Calculated properties

Crystal  Symmetry  Case  Method  Remark  Result  measured
TaCo3In2  P4/mmm  -  r2SCAN + spin-orbit coupling  -  magneto-crystalline anisotropy energy density K_MCA 0.15 MJ/m³; E_MCA 0.028 meV per magnetic atom  -
FeSi2  P4/mmm  -  DFT (r2SCAN)  -  CIELAB a* -1  -
SrTiIr2Al  I-4m2  193Ir Mössbauer effect  DFT (r2SCAN)  -  quadrupole splitting ΔE_Q of Ir -3.64 mm/s; EFG tensor eigenvalue V_zz for Ir -20.9 ×10²¹ V/m²; EFG asymmetry parameter η at the Ir site 0.90  -
cotunnite-type thorium disulfide  -  -  r2SCAN + spin-orbit coupling  -  Seebeck coefficient at zero doping and T = 900 K -7 μV/K  -
TiSb/AlGaAs2(001) Schottky junction  -  -  r2SCAN with HSE06 band edges  this method failed its lab check  n-type Schottky barrier height 0.84 eV; p-type Schottky barrier height 0.90 eV  -
K4Pu3TiS8  R-3m  -  r2SCAN+rVV10  -  m(Pu) 4.72 Bohr magnetons; m(Ti) 0.89 Bohr magnetons  -
orthorhombic scandium tungstate  -  Sc antisite on the W site, site 8d at 0.14 0.4 0.38  r2SCAN with HSE06 band edges  further charges may be stable  (+3/+2) defect level above the top of the valence band 0.36 eV; (+3/+2) defect level below the bottom of the conduction band 5.39 eV  -
K6CuF12  R-3  -  DFT (r2SCAN)  -  calculated E_g^dir 1.40 eV  -
Tl2CaPaSe4  P2/m  -  r2SCAN+rVV10  -  distance between the nearest protactinium and selenium atoms 2.83 angstrom; distance between the nearest calcium and selenium atoms 2.96 angstrom; distance between the nearest thallium and selenium atoms 3.25 angstrom  -
Co3Cr3Te2O16  Cm  -  r2SCAN+U shifted to the HSE06 gap  -  refractive index n (λ = 589 nm) 2.23; Δn at 589 nm 1.898  -
La2ZrTiIr2  Ibam  193Ir Mössbauer effect  DFT (r2SCAN)  -  quadrupole splitting ΔE_Q of Ir 1.92 mm/s; EFG tensor eigenvalue V_zz for Ir 11.6 ×10²¹ V/m²; EFG asymmetry parameter η at the Ir site 0.69  -
CePuAs2  P4/mmm  -  r2SCAN+rVV10  -  mean net atomic charge of Ce from Bader analysis 1.63 e; mean net atomic charge of Pu from Bader analysis 1.55 e; mean net atomic charge of As from Bader analysis -1.59 e  -
Ca8Ga2Ge  C2/m  -  DFT (r2SCAN)  -  EFG tensor eigenvalue V_zz for Ga -4.81 ×10²¹ V/m²; EFG asymmetry parameter η at the Ga site 0.83; magnitude of the Ga quadrupole coupling constant 19.9 MHz; position of the highest-frequency peak in the gallium NQR spectrum 11.0 MHz; EFG tensor eigenvalue V_zz for Ge 4.17 ×10²¹ V/m²; EFG asymmetry parameter η at the Ge site 0.48  -
Co3B (tricobalt boride)  Pnma  -  DFT (r2SCAN)  -  spectral width of the hyperbolic regime 0.00 eV  -
Rb3IrO4  I4/mmm  -  DFT (r2SCAN)  -  EFG tensor eigenvalue V_zz for Ir 26.8 ×10²¹ V/m²; EFG asymmetry parameter η at the Ir site 0.00; magnitude of the Ir quadrupole coupling constant 528 MHz; position of the highest-frequency peak in the iridium NQR spectrum 264 MHz; EFG asymmetry parameter η at the O site 0.14  -
CaMg2Au2In2  R-3m  -  DFT (r2SCAN)  -  EFG tensor eigenvalue V_zz for Au 18.7 ×10²¹ V/m²  -
Cs6Cl5  C2/m  -  r2SCAN+rVV10  -  density of states effective mass for electrons 2.7 m₀; CB effective density of states at 300 K 1.1e+20 cm⁻³; spacing of the two lowest conduction bands in the spin channel of the CBM 0.41 eV; effective mass of holes 3.0 m₀; m_dh* 2.7 m₀; effective density of states in the valence band at 300 K 1.1e+20 cm⁻³  -
FePt3  Pmmm  -  r2SCAN + spin-orbit coupling  -  magneto-crystalline anisotropy energy density K_MCA 0.20 MJ/m³; E_MCA 0.073 meV per magnetic atom  FePt3 (chemically disordered, Fm-3m): magnetic anisotropy constant 0.006 MJ/m³ (film, uniaxial Ku, disordered by ion irradiation)
orthorhombic Y2TiO5  Pnma  Al dopant on a Ti site, in the growth that favours it most  r2SCAN with HSE06 band edges  -  formation energy at the VBM for charge state 0 1.53 eV  -
RbRuOsO6  Imma  -  DFT (r2SCAN)  -  EFG tensor eigenvalue V_zz for Os 14.5 ×10²¹ V/m²; EFG asymmetry parameter η at the Os site 1; magnitude of the Os quadrupole coupling constant 301 MHz; position of the highest-frequency peak in the osmium NQR spectrum 174 MHz  -
CdS2O7 (cadmium disulfate)  P21/c  at 300 K  DFT (r2SCAN)  -  κ_L,a 1.2 W/m·K; LTC along the c-axis 0.98 W/m·K  -
RbNbO3 (rubidium niobate)  P4mm  Ba dopant on a Rb site  r2SCAN with HSE06 band edges  further charges may be stable  (+1/0) defect level above the top of the valence band 3.05 eV  -
CaGd2S2F4  I4/mmm  -  DFT (r2SCAN)  -  paramagnetic Curie temperature θ_p -0.97 K  -
Mg3Nb2O8  Cmce  Nb interstitial, in the growth that favours it most  r2SCAN with HSE06 band edges  -  formation energy at the VBM for charge state -3 21.03 eV  -
YAl3N4  Cm  Sm dopant on an Y site, in the growth that favours it most  r2SCAN with HSE06 band edges  -  formation energy with the Fermi level at midgap 0.37 eV  -
Ba4Ga2O  P21/m  -  r2SCAN+rVV10  -  magnetic moment 0.03 μB per atom  -
TeSe4  Cc  n-type carriers  r2SCAN + spin-orbit coupling  The undoped crystal's own electrons and holes change the coefficient by 10 μV/K or more up to 10¹⁸ per cm³ at 600 K and up to 10¹⁹ at 900 K, and the second set's often at heavier doping and lower temperature too. Those values, of which some even have their sign reversed, hang on the gap, and on giving electrons and holes the same relaxation time. r2SCAN usually makes a gap too narrow. HSE06 gives these bands a gap of 1.09 eV  maximum PF/τ at 600 K 21 ×10¹⁰ W/(m K² s); maximum PF/τ at 900 K 25 ×10¹⁰ W/(m K² s)  -
Zr3Tc2Au  P4/mmm  -  DFT (r2SCAN)  -  EFG tensor eigenvalue V_zz for Au -18.8 ×10²¹ V/m²; EFG asymmetry parameter η at the Au site 0.00  -
Li8TaNb7O24  R3  O vacancy, site 9b at 0.02 0.67 0.22, in the growth that favours it most  r2SCAN with HSE06 band edges  further charges may be stable  formation energy with the Fermi level at midgap -0.71 eV  -
AuAlTe2  P42/m  Al antisite on the Te site  r2SCAN+rVV10 with HSE06 band edges  further charges may be stable; From another starting structure this defect rearranged the whole cell, so a lower form exists, its energies are upper limits, and its levels may be wrong  (−2/−3) defect level below the bottom of the conduction band 0.21 eV  -
V2O3(SeO4)2  C2/c  Mo dopant on a vanadium site, in equilibrium with the phases into which the crystal would decompose  r2SCAN with HSE06 band edges  -  formation energy with the Fermi level at midgap -0.24 eV  -
Ba2P  Cmce  -  r2SCAN+rVV10  -  magnetic moment 0.00 μB per atom  -